Computed values

compound  space group  system  method  result
scandium tantalate  I-4m2, No. 119  -1.5% uniaxial strain along [001]  r²SCAN  volume 13.1 Å³/atom
Ba3O2Se  P-3m1, No. 164  -  B1WC  theoretical smallest direct gap 2.753 eV